DFT results

Calculations on Li3Sc5W12Si16 (P1, no. 1) with DFT (PBEsol) yield an E_form of -0.49 eV/atom.

Calculations on perovskite MnVO3 (Pnma) with r2SCAN+U yield an E_form of -2.29 eV/atom.

Calculations on Mn3O4 (Pbcm) with r2SCAN+U yield an E_form of -2.02 eV/atom. When Mn3O4 (I41/amd) is measured, the formation enthalpy is -1386.6 kJ/mol (298 K).

With r2SCAN meta-GGA, we obtain for Sr4Ru2TeO12 (C2/m, no. 12) an E_form of -2.11 eV/atom.

Calculations on Tm4FeVO10 (P1, no. 1) with r2SCAN+U yield an E_form of -3.36 eV/atom.

With r2SCAN meta-GGA, we obtain for Li2NbN2F (P-3m1) an E_form of -1.77 eV/atom.

With r2SCAN meta-GGA, we obtain for FeTa3O6F6 (P-1, no. 2) an E_form of -3.09 eV/atom.

Calculations on In2Sn3Si2 (Pm, no. 6) with r2SCAN meta-GGA yield an E_form of 0.08 eV/atom.

With r2SCAN+U, we obtain for CrSbO3 (Pnma, no. 62) an E_form of -1.74 eV/atom.

Calculations on HgGaBiSe (P63mc) with r2SCAN+rVV10 yield an E_form of -0.16 eV/atom.

Calculations on Y2FeS4 (Pnma) with r2SCAN+rVV10 yield an E_form of -1.82 eV/atom.

With r2SCAN+U, we obtain for Ni3HfO5 (P-1, no. 2) an E_form of -2.08 eV/atom.